DFT results

| Compound | Space group | Method | Result |
|---|---|---|---|
| tetragonal AsFMnSr | P4/nmm, #129 | r²SCAN | electron density of states mass 5.3 m_e; effective density of conduction states at 300 K 3.1e+20 per cm³; distance to the next conduction band of its spin 0.00 eV; hole mass 0.66 m_e; hole density of states mass 3.5 m_e; effective density of valence states at 300 K 1.6e+20 per cm³ |
| tetragonal Br₄Cs₂I₂Re | I4/mmm, #139 | r²SCAN+rVV10 | electron mass (in the ab plane) 3.4 m_e; electron mass (along c) 11 m_e |
| Pd2ZrSb | P63/mmc | r²SCAN | mean Bader charge (Pd) -0.86 e; mean Bader charge (Zr) 1.74 e; mean Bader charge (Sb) -0.03 e |
| Ca2La2Mg3 | Cmmm | r²SCAN | resistivity times mean free path along worst axis 63.4 ×10⁻¹⁶ Ω m² |
| tetragonal Ba₄Ga₂S₅Te₂ | P4/mbm, #127 | r²SCAN+rVV10 | energy of formation -1.82 eV/atom |
| tetragonal ordered YCu₂Ga₁.₅Al₀.₅ | P4̄m2, #115 | r²SCAN | wavelength (dip in reflectance) 520 nm; reflectance (dip in reflectance) 39 % |
| rhombohedral AuBrHg₃ | R3̄m, #166 | r²SCAN+rVV10 | mean Bader charge (Au) -0.17 e; mean Bader charge (Hg) 0.24 e; mean Bader charge (Br) -0.55 e |
| PaUS4 | I41/amd | r²SCAN | states at Fermi level with spin-orbit coupling 0.70 per eV per atom |
| rhombohedral Cr₂MnSe₆Ti | R3, #146 | r²SCAN | energy of formation -0.93 eV/atom |
| Ba3Pd2Sn7 | Cmmm | r²SCAN | volume 28.9 Å³/atom |
| tetragonal AsBi₂Y₃ | I4/mmm, #139 | r²SCAN+rVV10 | reflectance (450 nm) 38 %; reflectance (550 nm) 39 %; reflectance (633 nm) 39 %; reflectance (650 nm) 40 % |
| PdRhGeO6 | P42nm | r²SCAN | net moment 0.11 μB/atom |
| monoclinic Ag₆F₅S | C2/m, #12 | r²SCAN | nearest neighbours (Ag–F) 2.29 Å; nearest neighbours (Ag–S) 2.45 Å |
| orthorhombic AsLa₄P₂ | Cmcm, #63 | r²SCAN+rVV10 | electrons per atom (filled shells, La 5d) 2.1; electrons per atom (filled shells, La 4f) 0.1; band centre from the Fermi level (filled shells, La 4f) -2.08 eV; electrons per atom (filled shells, As 4s) 1.5; band centre from the Fermi level (filled shells, As 4s) -10.54 eV; electrons per atom (filled shells, As 4p) 3.8 |
| V2WCr3 | Cmmm | r²SCAN | states at Fermi level with spin-orbit coupling 0.74 per eV per atom; cohesive energy with spin-orbit coupling 4.50 eV/atom |
| monoclinic CoEr₂Si₂ | C2/m, #12 | r²SCAN | interband ε2 (0.5 eV) 39; interband ε2 (0.75 eV) 32; interband ε2 (1 eV) 27; interband ε2 (1.25 eV) 25; interband ε2 (1.5 eV) 20; interband ε2 (2 eV) 15 |
| orthorhombic Al₃CuPd | Cmc2₁, #36 | r²SCAN | volume 14.2 Å³/atom |
| orthorhombic AuLa₃Zn₃ | Imm2, #44 | r²SCAN | width of hyperbolic range 0.00 eV; mean interband ε2 from 800 to 2500 nm 49 |
| MgNbFe4 | F-43m | r²SCAN | volume 13.5 Å³/atom |
| Y4ScSe7 | Cm | r²SCAN+rVV10 | states at the Fermi level per eV per atom of its element (Y 4d) 0.24; states at the Fermi level per eV per atom of its element (Sc 3d) 0.49; states at the Fermi level per eV per atom of its element (Se 4p) 0.023 |
| Rb2KPbCl6 | P21/c | r²SCAN+rVV10 | field gradient Vzz (Rb) -1.86 ×10²¹ V/m²; field gradient's asymmetry (Rb) 0.51; quadrupole coupling size (Rb) 6.02 MHz; highest NQR line (Rb) 3.14 MHz; field gradient Vzz (K) 0.60 ×10²¹ V/m²; field gradient's asymmetry (K) 0.27 |
| rhombohedral Ag₄Se₈Sn₃ | R3̄m, #166 | r²SCAN+rVV10 | states at Fermi level with spin-orbit coupling 0.21 per eV per atom |
| orthorhombic Ag₃Ba₂Mg | Fmmm, #69 | r²SCAN | colour CIELAB (L*) 85; colour CIELAB (a*) -3; colour CIELAB (b*) 5; colour CIELAB (C*) 6 |
| Rb2TaBr4Cl2 | C2/m | r²SCAN+rVV10 | sizes of spin moments (with spin-orbit coupling, Ta) 0.52 μB |